{"compound": "Mg4Sn3", "space_group": "Immm", "system": "+5.4% shear strain between [100] and [010]", "method": "r²SCAN", "mean NN distance [Å]": 3.066, "shortest bond length from Mg to its first coordination sphere [Å]": 3.019, "maximum distance from Mg to its first-shell neighbors [Å]": 3.341}